First-principles data

ZnCdMgO3 [Imm2, #44], +1.5% [100] uniaxial strain by WC → calculated min. direct gap 0.706 eV
Be4Se3S [P-43m, #215] by DFT (PBEsol) → volume per atom 16.2 Å3/atom